Calculations on Cu on Hf's site in HfSiO4 (I41/amd) (charge -3) with r²SCAN (remark: such values missed their lab check; the frozen core may make Si's shifts 10 to 20% too large) yield an initial-state Si 2p binding-energy shift from the perfect crystal (mean over 2 atoms 3.0 Å from the defect's centre) of -1.33 eV and an initial-state Si 2p binding-energy shift from the perfect crystal (one atom 3.6 Å from the defect's centre) of -1.10 eV.
With r²SCAN, we obtain for B incorporated on the C sublattice adjacent to Ge incorporated on the Si sublattice (B_C–Ge_Si) in 4H-silicon carbide (4H polytype, charge -1, on the C site with 4 Si at 1.89 Å and the Si site with 4 C at 1.89 to 1.90 Å) (remark: such values missed their lab check; the frozen core may make Si's shifts 10 to 20% too large) an initial-state Si 2p binding-energy shift from the perfect crystal (mean over 3 atoms 2.4 Å from the defect's centre) of -1.10 eV, an initial-state Si 2p binding-energy shift from the perfect crystal (one atom 3.0 Å from the defect's centre) of -0.39 eV, an initial-state Si 2p binding-energy shift from the perfect crystal (mean over 2 atoms 3.2 Å from the defect's centre) of -0.39 eV and an initial-state Si 2p binding-energy shift from the perfect crystal (mean over 2 atoms 3.9 Å from the defect's centre) of -0.41 eV.